Computed values

Sn(NMe2)4 adsorbed on amorphous HfO2 with 6.7 F per nm², 0.84 intact molecules per nm² / r2SCAN+rVV10 (remark: one small patch, and a learned potential made the glass; the surface is metastable, as it has a lower form) / deformation energy of the surface 0.53 eV / deformation energy of the adsorbate 0.66 eV / interaction energy of the deformed adsorbate and surface -4.12 eV / nonlocal dispersion term of the adsorption energy -1.00 eV
pyridine adsorbed on amorphous Si3N4 with 4.3 F and 4.3 NH per nm², coverage 0.86 per nm², intact / r2SCAN+rVV10 (remark: one small patch, and a learned potential made the glass; the surface is metastable, as it has a lower form) / deformation energy of the surface 0.55 eV / deformation energy of the adsorbate 0.03 eV / interaction energy of the deformed adsorbate and surface -1.55 eV / nonlocal dispersion term of the adsorption energy -0.32 eV